First-principles data

Q: What does DFT-r2SCAN give for orthorhombic I$_2$OSr$_2$ (Ibam) (+2% biaxial strain in the (100) plane)?
A: The theoretical smallest direct gap is 3.957 eV.